Compound & Case & Functional & Remark & Result \\
\hline
aqueous cleavage of the Si-O bond of SiF3-OSO2OH (a cluster model of SiO2 in sulfuric acid) by F⁻ & associative pathway, 3 additional explicit waters, etchant concentration 1 mol/L & LC-ωPBE-D3(BJ)/SMD//B3LYP-D4 & this method missed its lab check & Gibbs free energy of activation ΔG‡ at 25 °C for the greatest climb from the reactants or any previously reached minimum 25.3 kJ mol⁻¹; per-bond log10 TST rate (rate in s⁻¹) for 1 M etchant at T = 25 °C 8.4 \\
amorphous In-Ga-Zn-O (In:Ga:Zn = 2:1:2) & Ga atom (bonded to 4 O; 3.61 Å from the defect) at an O vacancy (charge 0; the missing O was bonded to 1 In, 1 Ga and 2 Zn; nearest metals Zn at 1.6 Å, Ga at 1.8 Å, Zn at 1.8 Å, In at 2.9 Å and Zn at 3.4 Å) & DFT-r2SCAN & such values missed their lab check; a learned potential made the glass & gallium-71 quadrupolar coupling C_Q -20.5 MHz; quadrupolar asymmetry 0.44 \\